Simulation summary

Q: What does the study of a defect (r²SCAN+rVV10, against HSE06's band edges) give for Mo_Sn in Sn3O4 [P21/c, No. 14]?
A: The mid-gap defect formation energy in the most favourable chemical-potential limit is 0.66 eV.

Task: estimate the the study of a defect (r²SCAN, against HSE06's band edges) result for interstitial N in rock-salt ZnO [Fm-3m].
Answer: mid-gap defect formation energy in the most favourable chemical-potential limit 5.29 eV and energy to form the interstitial from its elemental reservoir at a mid-gap Fermi level 4.26 eV

Q: What does the study of a defect (r²SCAN, against HSE06's band edges, with one trapped carrier's self-interaction removed) give for O_i in Al2SbP [I-42d, No. 122]?
A: The mid-gap defect formation energy in the most favourable chemical-potential limit is 3.23 eV and the energy to form the interstitial from its elemental reservoir at a mid-gap Fermi level is -1.92 eV.

Task: estimate the the study of a defect (r²SCAN, against HSE06's band edges) result for N_S in Ag2CdSiTeS3 [Cm, No. 8].
Answer: mid-gap defect formation energy in the most favourable chemical-potential limit 2.49 eV

Task: estimate the the study of a defect (r²SCAN, against HSE06's band edges) result for Se_i in Al7BN8 [Cm, No. 8].
Answer: mid-gap defect formation energy in the most favourable chemical-potential limit 5.45 eV and energy to form the interstitial from its elemental reservoir at a mid-gap Fermi level 5.26 eV

Q: What does the study of a defect (r²SCAN+rVV10, against HSE06's band edges) give for Co_i in WSe2 [P63/mmc, No. 194]?
A: The mid-gap defect formation energy in the most favourable chemical-potential limit is 2.13 eV and the energy to form the interstitial from its elemental reservoir at a mid-gap Fermi level is 2.13 eV.

Q: What does the study of a defect (r²SCAN+rVV10, against HSE06's band edges) give for Zn_i in In4Te3 [Pnnm, No. 58]?
A: The mid-gap defect formation energy in the most favourable chemical-potential limit is 0.31 eV and the energy to form the interstitial from its elemental reservoir at a mid-gap Fermi level is 0.12 eV.

Q: What does the study of a defect (r²SCAN, against HSE06's band edges) give for Co_i in Al4SnO7 [Pmn21, No. 31]?
A: The mid-gap defect formation energy in the most favourable chemical-potential limit is 1.24 eV and the energy to form the interstitial from its elemental reservoir at a mid-gap Fermi level is 1.24 eV.

Q: What does the study of a defect (r²SCAN+rVV10, against HSE06's band edges) give for interstitial Li in hexagonal GeSb4Te7 [P-3m1]?
A: The mid-gap defect formation energy in the most favourable chemical-potential limit is 0.68 eV and the energy to form the interstitial from its elemental reservoir at a mid-gap Fermi level is -1.01 eV.

Task: estimate the the study of a defect (r²SCAN, against HSE06's band edges) result for interstitial H in Ba3Si2As4 [C2/c].
Answer: mid-gap defect formation energy in the most favourable chemical-potential limit 1.11 eV

Q: What does the study of a defect (r²SCAN+rVV10, against HSE06's band edges) give for Al_i in cinnabar (HgS)?
A: The mid-gap defect formation energy in the most favourable chemical-potential limit is 1.98 eV and the energy to form the interstitial from its elemental reservoir at a mid-gap Fermi level is -0.50 eV.

Task: estimate the the study of a defect (r²SCAN, against HSE06's band edges, with one trapped carrier's self-interaction removed) result for Ag_Mg in MgZnSeS [P3m1, No. 156].
Answer: mid-gap defect formation energy in the most favourable chemical-potential limit 0.24 eV

Q: What does the study of a defect (r²SCAN, against HSE06's band edges) give for interstitial Ni in Ga2SiSe [I-42d]?
A: The mid-gap defect formation energy in the most favourable chemical-potential limit is 2.36 eV and the energy to form the interstitial from its elemental reservoir at a mid-gap Fermi level is 1.22 eV.

Task: estimate the the study of a defect (r²SCAN+rVV10, against HSE06's band edges) result for Cd_i in ZrSe2 [P-3m1, No. 164].
Answer: mid-gap defect formation energy in the most favourable chemical-potential limit -0.61 eV and energy to form the interstitial from its elemental reservoir at a mid-gap Fermi level -0.66 eV

Task: estimate the the study of a defect (r²SCAN, against HSE06's band edges) result for P_i in Al4GeO8 [C2/m, No. 12].
Answer: mid-gap defect formation energy in the most favourable chemical-potential limit 5.99 eV and energy to form the interstitial from its elemental reservoir at a mid-gap Fermi level 4.04 eV

Task: estimate the the study of a defect (r²SCAN, against HSE06's band edges, with one trapped carrier's self-interaction removed) result for interstitial Cu in ZrTiO4 [P21212].
Answer: mid-gap defect formation energy in the most favourable chemical-potential limit 0.41 eV and energy to form the interstitial from its elemental reservoir at a mid-gap Fermi level 0.41 eV

Q: What does the study of a defect (r²SCAN, against HSE06's band edges) give for Ge on Se's site in Cu3POSe3 [Cm]?
A: The mid-gap defect formation energy in the most favourable chemical-potential limit is 2.78 eV and the defect formation energy at mid-gap on the lowest-energy site under the most favorable growth conditions is 2.70 eV.

Task: estimate the the study of a defect (r²SCAN, against HSE06's band edges) result for Mg_i in Cu2CdGeTe2S2 [C2, No. 5].
Answer: mid-gap defect formation energy in the most favourable chemical-potential limit 2.74 eV and energy to form the interstitial from its elemental reservoir at a mid-gap Fermi level 0.09 eV

Q: What does the study of a defect (r²SCAN, against HSE06's band edges) give for Ti on Zr's site in ZrTaN3 [Pnma]?
A: The mid-gap defect formation energy in the most favourable chemical-potential limit is 1.05 eV and the defect formation energy at mid-gap on the lowest-energy site under the most favorable growth conditions is 1.05 eV.

Task: estimate the the study of a defect (r²SCAN+rVV10, against HSE06's band edges) result for a vanadium dopant on a molybdenum site in MoSeS [P-3m1, No. 164].
Answer: mid-gap defect formation energy in the most favourable chemical-potential limit -0.17 eV

Q: What does the study of a defect (r²SCAN, against HSE06's band edges) give for Au_Mg in Bi2MgO5 [Pbca, No. 61]?
A: The mid-gap defect formation energy in the most favourable chemical-potential limit is 0.65 eV.

Q: What does the study of a defect (r²SCAN, against HSE06's band edges) give for Co_Al in Ga7AlP8 [F-43m, No. 216]?
A: The mid-gap defect formation energy in the most favourable chemical-potential limit is 1.10 eV and the defect formation energy at mid-gap on the lowest-energy site under the most favorable growth conditions is 1.10 eV.

Q: What does the study of a defect (r²SCAN, against HSE06's band edges) give for Ca on Ho's site in Ho2ZnS4 [Pnma]?
A: The mid-gap defect formation energy in the most favourable chemical-potential limit is -0.02 eV.

Task: estimate the the study of a defect (r²SCAN+rVV10, against HSE06's band edges) result for Ni_i in Ag2SnTe2Se [Cmc21, No. 36].
Answer: mid-gap defect formation energy in the most favourable chemical-potential limit 1.50 eV and energy to form the interstitial from its elemental reservoir at a mid-gap Fermi level 0.77 eV

Task: estimate the the study of a defect (r²SCAN, against HSE06's band edges) result for Ni_i in MgHgZn2S4 [I-42m, No. 121].
Answer: mid-gap defect formation energy in the most favourable chemical-potential limit 1.65 eV and energy to form the interstitial from its elemental reservoir at a mid-gap Fermi level 1.16 eV

Task: estimate the the study of a defect (r²SCAN, against HSE06's band edges) result for Li_i in 3C-SiC [F-43m, No. 216].
Answer: mid-gap defect formation energy in the most favourable chemical-potential limit 0.92 eV and energy to form the interstitial from its elemental reservoir at a mid-gap Fermi level 0.75 eV

Task: estimate the the study of a defect (r²SCAN+rVV10, against HSE06's band edges) result for P on Se's site in C2N2Se [Cmce].
Answer: mid-gap defect formation energy in the most favourable chemical-potential limit 1.51 eV

Task: estimate the the study of a defect (r²SCAN, against HSE06's band edges) result for Cl_i in AgHg2GaS4 [I-42m, No. 121].
Answer: mid-gap defect formation energy in the most favourable chemical-potential limit 1.22 eV and energy to form the interstitial from its elemental reservoir at a mid-gap Fermi level 0.02 eV

Q: What does the study of a defect (r²SCAN, against HSE06's band edges) give for Ni_In in brownmillerite Sr2In2O5?
A: The mid-gap defect formation energy in the most favourable chemical-potential limit is 0.51 eV.

Q: What does the study of a defect (r²SCAN, against HSE06's band edges) give for interstitial H in La3InO6 [Cmc21]?
A: The mid-gap defect formation energy in the most favourable chemical-potential limit is 0.15 eV.

Task: estimate the the study of a defect (r²SCAN+rVV10, against HSE06's band edges) result for F_i in Ag3InGa2Se6 [I-4, No. 82].
Answer: mid-gap defect formation energy in the most favourable chemical-potential limit 0.90 eV and energy to form the interstitial from its elemental reservoir at a mid-gap Fermi level -2.43 eV

Task: estimate the the study of a defect (r²SCAN, against HSE06's band edges) result for Cr_Si in Ge3Si [P-4m2, No. 115].
Answer: mid-gap defect formation energy in the most favourable chemical-potential limit 2.53 eV and defect formation energy at mid-gap on the lowest-energy site under the most favorable growth conditions 2.53 eV